Simulation summary

| Formula | System | Functional | Remark | Result |
|---|---|---|---|---|
| dissociation of adsorbed Ru(CO)<sub>5</sub> to adsorbed Ru(CO)<sub>4</sub> and CO on the Ru(0001) surface with NH preadsorbed at a coverage of 7.5 nm⁻² | 1.59 nm² of surface per periodic cell | r2SCAN+rVV10//rev-vdW-DF2 | the same calculation in rev-vdW-DF2 missed its lab check on clean surfaces' barriers; a ligand is bound by another atom than usual; an adsorbed state may be short-lived; it may split as it lands; the layer has a lower arrangement that the search missed | intrinsic activation energy of the surface step, from the adsorbed reactant 0.10 eV |
| dissociation of BOC(CH<sub>3</sub>)(CHC(CH<sub>3</sub>)(O))* into acac* and B* on Ir(100) | acac: acetylacetonate | r2SCAN+rVV10//rev-vdW-DF2 | the same calculation in rev-vdW-DF2 missed its lab check; the barrier may be too low, as DFT didn't follow the whole path | intrinsic activation energy of the surface step, from the adsorbed reactant 1.31 eV |
| reaction Co(acac)3* → Co(acac)2* + acac* on Si-terminated CoSi2(111) precovered with 5.4 Cl per nm² | 1.49 nm² cell, acac: acetylacetonate | rev-vdW-DF2 | this method missed its lab check on clean surfaces' barriers; the barrier may be far too high, as the path may not begin at the reactant's lowest pose; a lower path may have been missed; DFT didn't follow the whole path | intrinsic activation energy of the surface step, from the adsorbed reactant 0.85 eV; transition-state level on the energy profile, with the gas-phase reactant as zero -0.21 eV |
| the reaction CH3OH* → CH3* + OH* on Mo(321) precovered with 6.3 Br per nm² | 1.11 nm² cell | RPBE//rev-vdW-DF2 | a structure isn't fully relaxed; the layer rearranges into a higher form than its reference, and a lower one may exist; a lower path, on which other bonds change too, may exist | intrinsic activation energy of the surface step, from the adsorbed reactant 0.90 eV; transition-state energy relative to the separately adsorbed products 2.16 eV; ΔΔE_TS (covered − clean, each vs. gas phase) 0.67 eV |
| reaction Al(CH3)3* → Al(CH3)2* + CH3* on Al/Ni-terminated NiAl(110) precovered with 3.0 Me-amd per nm² | 1.64 nm² cell, Me-amd: N,N'-dimethylacetamidinate | r2SCAN+rVV10//rev-vdW-DF2 | the same calculation in rev-vdW-DF2 missed its lab check on clean surfaces' barriers; the saddle has no imaginary mode on a rigid slab | intrinsic activation energy of the surface step, from the adsorbed reactant 0.76 eV; transition-state energy relative to the separately adsorbed products 1.23 eV; transition-state level on the energy profile, with the gas-phase reactant as zero 0.25 eV |
| reaction Ni(CH3CH(CH3)NC(CH3)NC(CH3)CH3)(iPr-amd)* → Ni(iPr-amd)* + CH3CH(CH3)NC(CH3)NC(CH3)CH3* on Al-terminated Ni2Al3(10-11) | iPr-amd: N,N'-diisopropylacetamidinate | optB88-vdW//rev-vdW-DF2 | the same calculation in rev-vdW-DF2 missed its lab check; the saddle has no imaginary mode on a rigid slab | intrinsic activation energy of the surface step, from the adsorbed reactant 0.51 eV |
| cyclo[C(CHCH)CHCHCHCH]_ad → CHCHCHCHCCHCH_ad on the (100) surface of Rh | - | optB88-vdW//rev-vdW-DF2 | the same calculation in rev-vdW-DF2 missed its lab check | intrinsic activation energy of the surface step, from the adsorbed reactant 1.08 eV |